First-principles data

Calculations on InAlO3 (Imma) with PBEsol (remark: without LO-TO splitting) yield a maximum zone-center phonon frequency (no LO-TO splitting) of 715 cm-1. Calculations on MgCd5S6 (P3m1) with PET-OMAD-S+D3(BJ) (machine-learned potential) yield a lowest ω_opt(Γ) (< 0 if imaginary) of 24.29 cm-1.